DFT results

[r²SCAN] nickel disilicide (NiSi2) (Fm-3m), interstitial fluorine atom, under 1 bar of F2, if no compound forms (remark: not checked against measurements; beyond the dilute limit, so only a formal value): log10 of the solubility in F atoms per host atom (100 °C) = -0.4